First-principles data

Within r2SCAN, migration of the fluorine interstitial in tantalum hemicarbide [P3̄m1, No. 164] (highest-energy transition state of 3D migration, F with 4 Ta and 1 C neighbors, host C off-site) is found to have a shortest F-Ta distance of 1.98 Å, a shortest F-C distance of 2.46 Å, a distance of F from the nearest ideal Ta site (an occupied one) of 1.77 Å and a distance of F from the nearest vacated C site of 2.7 Å.